{"compound": "FeIr5", "space_group": "C2/m", "method": "revTPSS", "ΔEf [eV per atom]": -0.03}
{"compound": "Sr2GeO4", "space_group": "P21/c", "method": "r2SCANh", "ΔEf [eV per atom]": -2.75}
{"compound": "SrPd2Al", "space_group": "Pnma", "method": "r²SCAN", "ΔEf [eV per atom]": -0.72}
{"compound": "NiIr2O6", "space_group": "P321", "method": "r²SCAN", "ΔEf [eV per atom]": -0.92}
{"compound": "cubic perovskite SrTaO3", "space_group": "Pm-3m", "method": "r2SCAN+rVV10", "ΔEf [eV per atom]": -3.18}
{"compound": "K2SiS3", "space_group": "P-1", "method": "HSE", "ΔEf [eV per atom]": -1.23}
{"compound": "ZrIn3", "space_group": "I4/mmm", "method": "r²SCAN", "ΔEf [eV per atom]": -0.34}
{"compound": "Ca3Cu12RhSn16O48", "space_group": "P1", "method": "HSE", "ΔEf [eV per atom]": -1.43}